We ran DFT (PBEsol) on Ag2Cu2Al (Imm2) (-2% uniaxial strain along [100]) (remark: doubtful) and found that its E_strain is 0.739 meV per atom.
We ran WC on β-HgS (F-43m) (-3.6% uniaxial strain along [111]) and found that its E_strain is 6.447 meV per atom and its uniaxial stress σ (positive in tension) is -2.141 GPa.
When AuV2 (C2/m) (+0.5% (100) biaxial strain) is calculated with SevenNet-0 (machine-learned potential), the E_strain is 0.322 meV per atom and the mean biaxial stress (tension positive) is 0.679 GPa.
We ran GFN1-xTB (tight binding) on Ga2Al2NAs3 (P-4m2) (+2.25% biaxial strain in the (001) plane, other dimensions held) and found that its E_strain is 9.003 meV per atom and its mean biaxial stress (tension positive) is 3.127 GPa.
When UNi4In (F-43m) (+0.5% uniaxial strain along [110]) is calculated with SevenNet-0 (machine-learned potential), the E_strain is 0.090 meV per atom and the uniaxial stress σ (positive in tension) is 0.397 GPa.
We ran PET-OMat-S (machine-learned potential) on Al4CuNi (P3m1) (-3% (10-10) biaxial strain) and found that its E_strain is 15.15 meV per atom and its mean biaxial stress (tension positive) is -6.033 GPa.
When stannite Cu2ZnSiS4 (I-42m) (-0.8% biaxial strain in the (110) plane) is calculated with PET-OMat-S (machine-learned potential), the E_strain is 1.068 meV per atom and the mean biaxial stress (tension positive) is -1.181 GPa.
We ran DFT (r2SCAN) on scheelite-type BaWO4 (I41/a) (-2% biaxial strain in the (100) plane) and found that its E_strain is 3.637 meV per atom and its mean biaxial stress (tension positive) is -1.528 GPa.
We ran DFT-LDA on MgZnS2 (P-4m2) (+1.5% biaxial strain in the (001) plane, other dimensions held) and found that its E_strain is 4.055 meV per atom and its mean biaxial stress (tension positive) is 2.184 GPa.
When C5H4F2OS2 (C2/c) (+1.5% (100) biaxial strain) is calculated with rVV10, the E_strain is 0.535 meV per atom and the mean biaxial stress (tension positive) is 0.424 GPa.
We ran PET-MAD-S 1.6 (machine-learned potential) on PdNb5TiTa (Immm) (+2.4% uniaxial strain parallel to [100]) and found that its E_strain is 2.934 meV per atom and its uniaxial stress σ (positive in tension) is 2.267 GPa.
We ran MACE-MPA-0 (machine-learned potential) on SnCa2Sr4GeSe8 (C2/m) (+1.2% [001]/[010] shear strain) and found that its E_strain is 0.562 meV per atom and its shearing stress is 0.522 GPa.